First-principles data

Calculations on Ba$_{3}$Sc$_{2}$F$_{12}$ in #127 with r2SCAN yield a formation energy of -4.28 eV per atom.
With r2SCAN+rVV10, we obtain for Ba$_{3}$PbS$_{4}$ in #221 a formation energy of -1.99 eV per atom.
Calculations on SrAl$_{2}$C$_{2}$ in #164 with r2SCAN yield a formation energy of -0.23 eV per atom.
Calculations on Cu$_{2}$HfO$_{3}$ in #193 with r2SCAN+U yield a formation energy of -2.11 eV per atom.